Calculated properties

With HSE06-D3(BJ)//r2SCAN+rVV10, we obtain for the ligand transfer O* + BF3 → O-BF2* + F*, which hands F to a top Al atom (originally bonded to 3 O) on bare (0001) face of alpha-phase Al<sub>2</sub>O<sub>3</sub> (1.37 nm² cell) (remark: not checked against measurements; other bonds change too) a reverse activation barrier, E<sub>a</sub>,rev of 0.80 eV.

Calculations on the fragmentation of surface-bound Ni(CH<sub>3</sub>CH(CH<sub>3</sub>)NC(CH<sub>3</sub>)NC(CH<sub>3</sub>)CH<sub>3</sub>) into adsorbed atomic nickel and adsorbed CH<sub>3</sub>CH(CH<sub>3</sub>)NC(CH<sub>3</sub>)NC(CH<sub>3</sub>)CH<sub>3</sub> on the aluminum-terminated Ni<sub>2</sub>Al<sub>3</sub>(10-11) facet with harmonic transition-state theory on RPBE//rev-vdW-DF2 (remark: the barrier may be far too high, as the top wasn't joined to the reactant; no saddle, as the path falls straight to the products) yield a 200 °C forward rate constant, log10(k/s⁻¹) of 6.1, a 300 °C forward rate constant, log10(k/s⁻¹) of 7.1, a 400 °C forward rate constant, log10(k/s⁻¹) of 7.8 and a log10 of the backward rate constant in site⁻¹ s⁻¹ at 300 °C and unit coverages of 7.4.

With transition-state theory on HSE06-D3(BJ)//r2SCAN+rVV10, we obtain for the reaction F* + H* → HF(g) (recombinative desorption) at two top atoms that face each other across a trough (Ge-F and Sn-H) on H-covered Ge(110) surface, apart from the reacting sites (1.36 nm² cell) (remark: r2SCAN+rVV10 missed its lab check on barriers; the products lie above the transition state) a log k (base 10, s⁻¹), 300 °C of 2.3, a log k (base 10, s⁻¹), 400 °C of 3.9 and a log k (base 10, s⁻¹), 500 °C of 5.0.

With harmonic transition-state theory on optB88-vdW//rev-vdW-DF2, we obtain for the reaction Ti(CH3CH(CH3)O)2* → Ti(CH3CH(CH3)O)(CH3C(CH3)O)* + H* on Si/Ti-terminated C54-TiSi2(131) (axes a < b < c) (remark: the same calculation in rev-vdW-DF2 missed its lab check on barriers; the barrier may be too low, as DFT didn't follow the whole path) a 200 °C forward rate constant, log10(k/s⁻¹) of 3.4, a 300 °C forward rate constant, log10(k/s⁻¹) of 4.9, a 400 °C forward rate constant, log10(k/s⁻¹) of 6.0 and a log10 of the backward rate constant in site⁻¹ s⁻¹ at 300 °C and unit coverages of 7.8.

With r2SCAN ΔSCF on r2SCAN+rVV10 geometries, we obtain for an N atom (in C2H6GaN; bonded to 2 C and Ga; accepting an H bond from O) of the adsorbed product of the step O-Ga(NMe2)2* + H → O-Ga(NMe2)* + HNMe2 (earlier: Ga(NMe2)3 monomer binds at O-H and loses NMe2 as HNMe2) on α-cristobalite SiO2(101) with 4.9 single silanols per nm² (coverage 0.61 per nm²) (remark: not checked against measurements; the product may have lower forms) a core-level N 1s binding-energy shift (relative to N bonded to 2 C and Ga in gaseous Ga(NMe2)3) of 0.47 eV, an initial-state part of the N 1s shift (relative to N bonded to 2 C and Ga in gaseous Ga(NMe2)3) of 1.26 eV and a final-state (screening) part of the N 1s shift (relative to N bonded to 2 C and Ga in gaseous Ga(NMe2)3) of -0.79 eV.

Calculations on vacancy-assisted tin migration in Mo<sub>2</sub>C (Pbcn, orthorhombic) (on Mo's site, paired with a vacancy of Mo, axes a < c < b) with DFT (r2SCAN) yield a QTAIM charge of Sn in the ground-state configuration of 0.23 e, a Sn magnetic moment in the lowest-energy configuration of 0 Bohr magnetons, a ground-state relaxation volume of 1.1 Å3, a shortest Sn-C distance in the lowest-energy state of 2.68 angstrom and a shortest Sn-Mo distance in the lowest-energy state of 2.71 angstrom.

With HSE06 on r2SCAN geometries, we obtain for an added La atom in a-SnO<sub>2</sub> (charge +3, Fermi level at mid-gap, mean over cells' lowest sites) (remark: not checked against measurements; a learned potential made the glass) an incorporation energy relative to an isolated La atom of -14.61 eV.

Calculations on Al<sub>6</sub>Re (Cmcm, orthorhombic) (0.2 at.% excess Al) with PBEsol + dilute-defect thermodynamics (remark: the same calculation in r2SCAN missed its lab check on diffusion in compounds; a lower path may exist) yield an E<sub>a</sub>,eff(Re_i, ∥a, 300 °C), formation plus migration of 4.97 eV.

With r2SCAN+rVV10, we obtain for Fe_5/WC(0001)-W (clean surface, W-terminated) (lowest form found, unreacted with the surface) (remark: this method missed its lab check) an E<sub>b</sub> = [n E<sub>adatom</sub>/slab − E<sub>cluster</sub>/slab − (n − 1) E<sub>slab</sub>]/n of 0.21 eV, an energy required to detach a single atom from the cluster onto the bare surface as an isolated adatom of 0.28 eV, a formation energy per atom with respect to bulk metal of 0.37 eV, a binding energy per atom relative to free atoms (positive = bound) of 4.52 eV and an energy cost of dividing into two surface-bound clusters with 3 and 2 atoms of 0.47 eV.

Calculations on [CuI<sub>2</sub>(H<sub>2</sub>O)]⁻(aq) (distorted trigonal planar, singlet) with ωB97M-V/SMD//B3LYP-D4 with no outer waters yield an IAO partial charge of Cu of 0.52 e, an IAO atomic charge averaged over the I ligands of -0.78 e, an IAO fragment charge of coordinated H2O of 0.03 e and a maximum hydrogen IAO charge of 0.421 e.

Calculations on CF<sub>4</sub> adsorbed on the clean m-HfO<sub>2</sub>(001) surface (coverage 0.95 per nm², intact) with ωB97M-V//r2SCAN+rVV10 (remark: not checked against measurements; the surface is metastable, as it has a lower form) yield an adsorption energy, defined as E(adsorbate/surface) − E(surface) − E(free adsorbate) of -0.38 eV.

With DFT (r2SCAN), we obtain for H interstitial in amorphous In-Sn-O (In:Sn = 5:1) (charge -1, with H bonded to In at 1.87 Å, In at 1.89 Å, and 2.69 Å from the nearest O) (remark: a learned potential made the glass; this method's wavenumbers just missed their lab check) a highest H vibrational frequency in the harmonic approximation of 1606 cm⁻¹ and a H Bader charge of -0.44 e.

Calculations on an O atom (neighbours Ga at 1.82 Å (which has 4 O), Zn at 1.92 Å (4 O), In at 2.10 Å (4 O); 2.59 Å from the defect) at an O vacancy with one H 2.1 Å away (charge -1; as H on metal; the missing O was bonded to 2 In, 1 Ga and 1 Zn; the metals nearest to the vacant site are In at 1.3 Å, In at 2.1 Å, Ga at 2.3 Å, Zn at 2.7 Å and Ga at 3.4 Å) in InGaZnO<sub>4</sub> (amorphous, quench rate = 3 K/ps) with DFT (r2SCAN) (remark: not checked against measurements; a learned potential made the glass; metals trap two of the electrons, and in HSE06 such forms are almost never as stable as charge +1; without the cell's charged background, about 0.2 eV higher per unit of positive charge; with the core hole its sign may differ) yield an initial-state O 1s core-level binding energy shift relative to the O average in the defect-free film of -0.30 eV and an O 1s binding energy shift in the initial-state approximation, relative to the same atom without the defect of -0.61 eV.

With RPBE//r2SCAN+rVV10, we obtain for the reaction O(surface) + 2 HCl(g) → 2 Cl(surface) + H2O(g) on hexagonal La<sub>2</sub>O<sub>3</sub>(0001), clean at the outset, after O→Cl exchange of 1.7 O per nm² with 2 Cl per O removed (1.20 nm² cell) (remark: not checked against measurements) an average reaction energy from zero to this coverage of -1.80 eV and an average reaction energy from 0.8 per nm² to this coverage of -1.84 eV.

With RPBE//rev-vdW-DF2, we obtain for adsorbed CH<sub>2</sub>C(C)CH on the Al-terminated ZrAl<sub>3</sub>(110) slab in the D0₂₃ structure (remark: the same calculation in rev-vdW-DF2 missed its lab check) a formation energy with CH<sub>4</sub>(g) and H<sub>2</sub>(g) as reference states of 5.66 eV.

With harmonic transition-state theory on rev-vdW-DF2, we obtain for the reaction Al(dmap)* → Al* + dmap* on Al-terminated NiAl(100) (dmap: 1-dimethylamino-2-propoxide) (remark: this method missed its lab check on barriers; DFT didn't follow the whole path) a 200 °C forward rate constant, log10(k/s⁻¹) of 2.4, a 300 °C forward rate constant, log10(k/s⁻¹) of 4.2, a 400 °C forward rate constant, log10(k/s⁻¹) of 5.5 and a log10 of the backward rate constant in site⁻¹ s⁻¹ at 300 °C and unit coverages of 1.7.

With LAK ΔSCF on r2SCAN geometries, we obtain for an O atom (neighbours Ga at 1.86 Å (which has 4 O), Ga at 1.86 Å (5 O), In at 2.25 Å (6 O)) in amorphous phase of In-Ga-Zn-O with 1:2:1 cation stoichiometry (defect-free, quenched sample 7) (remark: not checked against measurements; a learned potential made the glass) an O 1s XPS binding energy shift vs. the mean over O atoms in the defect-free film of -0.19 eV.

Calculations on the fluorine interstitial (F<sub>i</sub>) in 4H-SiC (4H polytype, charge +1, no free-carrier scattering, 1e20 defects/cm³, averaged over directions) with r2SCAN + T-matrix and Boltzmann transport (remark: this method missed its lab check on dopants that give free carriers; the defect's scattering is probably a little low; rough, as an atom is too loosely held to be harmonic) yield a drop in κ<sub>lat</sub> at T = 300 K of 42 % and a thermal resistivity increment ΔW (300 K) of 1.7 m K/kW.

Calculations on yttrium substituting for germanium (Y<sub>Ge</sub>) in rutile GeO<sub>2</sub> (charge +1, spin 1, about C2v symmetry, nucleus: O with 2 Ge at 1.94 to 1.98 Å and 1 Y at 2.32 Å, with the most spin, mean of 2 alike) with DD-PBE0 on HSE06 geometries yield a ¹⁷O A<sub>iso</sub> of -26.5 MHz, an electron–nuclear dipolar coupling constant T for ¹⁷O (A∥ = A<sub>iso</sub> + 2T) of -62.7 MHz, a ¹⁷O nuclear quadrupole coupling e²Qq/h of -12.4 MHz and a Voronoi spin population of the atom of 0.825 electrons.

With DFT (PBEsol), we obtain for a 3-atom W cluster on CH<sub>3</sub>-terminated Si(111), with one CH<sub>3</sub> per top-layer Si atom (lowest form found, unreacted with the surface) (remark: the same calculation in r2SCAN+rVV10 missed its lab check; the intact adatom is only metastable; rests on an intact structure that is metastable against reacting with the surface) an E<sub>b</sub> = [n E<sub>adatom</sub>/slab − E<sub>cluster</sub>/slab − (n − 1) E<sub>slab</sub>]/n of 3.71 eV and an energy required to detach a single atom from the cluster onto the bare surface as an isolated adatom of 5.45 eV.

Calculations on an isolated Rh adatom at the B-type step (triangular microfacet) on Ag(111) with r2SCAN+rVV10 (remark: this method missed its lab check on metal adatoms; the adatom is metastable, as it's lower once it enters or rearranges the surface) yield an energy change on adsorbing a free atom at the step's foot (negative if bound) of -3.749 eV.

Calculations on the tungsten interstitial (W<sub>i</sub>) in luzonite-type Ga<sub>0.75</sub>Al<sub>0.25</sub>As (an ordered alloy) with r2SCAN with HSE06 band edges (remark: a lower state may be missing; spin-orbit coupling matters here, and is left out; less sure for a partly filled d or f shell) yield a charge-state transition level (2+/1+) referenced to the VBM of 0.41 eV, a charge-state transition level (2+/1+) under the CBM of 1.26 eV, a charge-state transition level (1+/0) referenced to the VBM of 0.88 eV and a charge-state transition level (1+/0) under the CBM of 0.79 eV.

With HSE06 ΔSCF on r2SCAN geometries, we obtain for a Zn atom (neighbours O at 1.98, 2.02 and 2.04 Å; H at 1.70 Å; nearest metal Zn at 2.92 Å; 1.7 Å from the defect) at an O vacancy holding one H (charge +1; as H on metal; the missing O was bonded to 2 In and 2 Zn; nearest metals In at 1.9 Å, Zn at 2.0 Å, Zn at 2.4 Å, In at 2.6 Å and Ga at 3.5 Å) in amorphous phase of In-Ga-Zn-O with 5:1:3 cation stoichiometry (remark: not checked against measurements; a learned potential made the glass; without the cell's charged background, about 0.2 eV higher per unit of positive charge) a Zn 2p XPS binding energy shift vs. the mean over Zn atoms in the defect-free film of 0.78 eV.

Calculations on the Wulff shape of monoclinic (P21/c) ZrO2 (with water at a chemical potential of -1.5 eV from a free molecule's energy at 0 K, built from the faces (-101), (-111), (001), (010), (011), (100), (101), (110), (111)) with r2SCAN+rVV10 (remark: not checked against measurements) yield a proportion of the surface exposed as (101) faces of 3 %.

With hybrid DFT (HSE06), we obtain for a Si vacancy with added 3 H near the interface of HfO<sub>2</sub> on Si(001) (3.1 Å into the Si from interface 1, the upper (001) face of Si against HfO2) (remark: one site in one model) a net spin magnetic moment in charge state -1 of 0.00 Bohr magnetons.

With HSE06 on r2SCAN geometries, we obtain for an O atom (bonded to 2 In and 1 Ga; 4.00 Å from the defect) at an O vacancy holding one H (charge -1; as H on metal; the missing O was bonded to 1 In, 1 Ga and 2 Zn; nearest metals Zn at 1.6 Å, Ga at 1.7 Å, Zn at 2.0 Å, In at 2.6 Å and Zn at 3.2 Å) in amorphous phase of In-Ga-Zn-O with 4:2:3 cation stoichiometry (remark: such values missed their lab check; a learned potential made the glass; it may ionize in a larger cell; metals trap two of the electrons, and in HSE06 such forms are almost never as stable as charge +1) a ¹⁷O quadrupolar coupling constant C_Q of 5.07 MHz.

With ωB97M-V//ωB97X-D3(BJ), we obtain for the gas-phase dissociation CrO2(NMe2)2⁻ → CrO2(NMe2)⁻ + NMe2 (remark: not checked against measurements; the double hybrid and the other functionals disagree) a ΔE<sub>diss</sub>(0 K) of 2.19 eV.

Calculations on Zn3 adsorbed on single-layer 1T-SnS<sub>2</sub> (unreacted with the surface) with r2SCAN+rVV10 (remark: this method missed its lab check; the flat form isn't level) yield a flat-lying to heaped or upright conversion energy of 0.00 eV.

With r2SCAN with HSE06 band edges, we obtain for the palladium interstitial (Pd<sub>i</sub>) in rhombohedral LaAlO<sub>3</sub> (R-3c, rhombohedral) (in the growth that favours it most, with chemical potentials relative to the elements of 0 eV for Pd) (remark: a lower state may be missing; not checked against measurements) an E<sub>form</sub> at the VBM (q = +2) of 1.39 eV, an E<sub>form</sub> at the VBM (q = +1) of 4.20 eV, an E<sub>form</sub> at the VBM (q = 0) of 7.75 eV and a defect formation energy E^f for a mid-gap Fermi level of 6.71 eV.

With r2SCAN with half a core hole, we obtain for an O atom (neighbours Ga at 1.89 Å (which has 5 O), Zn at 2.05 Å (4 O), Zn at 2.15 Å (4 O), In at 2.16 Å (5 O)) in amorphous In-Ga-Zn oxide (In:Ga:Zn = 1:1:2) (defect-free, quenched sample 5, 1 eV broadening, energy scale calibrated to ZnO's measured peak) (remark: such values missed their lab check; a learned potential made the glass) an oxygen K-edge photoabsorption onset (defined by σ reaching 0.25 Mb) of 532.25 eV, an O K-edge XAS centroid (528–548 eV) of 538.47 eV, an E<sub>peak</sub> (O K-edge XAS, peak 1 of 2) of 534.5 eV and an O K-edge XAS peak position (peak 2 of 2) of 539.1 eV.

Calculations on the aluminum interstitial (Al<sub>i</sub>) in GaP (charge +1) with DFT (r2SCAN) yield an on-site spring constant k<sub>min</sub> of aluminum in the most compliant direction of 8.3 eV/Å², a middle eigenvalue of the on-site force-constant matrix of Al of 8.3 eV/Å² and a largest eigenvalue of the on-site force-constant matrix of Al of 14.5 eV/Å².

Calculations on the reaction Ru(dmbd)(CO)3* → Ru(dmbd)(CO)2* + CO* on Al-terminated RuAl(100) precovered with 1.9 CH3CH(CH2)CH3 per nm² (1.61 nm² cell, dmbd: 2,3-dimethylbutadiene) with optB88-vdW//rev-vdW-DF2 (remark: the same calculation in rev-vdW-DF2 missed its lab check on clean surfaces' barriers; the saddle has no imaginary mode on a rigid slab) yield an activation energy from the adsorbed reactant of 0.62 eV and a ΔE<sub>TS</sub> relative to the clean surface (gas-phase reference for both) of -0.41 eV.